First-principles data

Compound & Method & Remark & W$_{sep}$ [J/m^2] \\
\hline
trigonal SrZn$_{2}$As$_{2}$(0001) with a cubic NdCd(110) overlayer & r2SCAN+rVV10 & this method failed a lab check: work of separation & 1.77 \\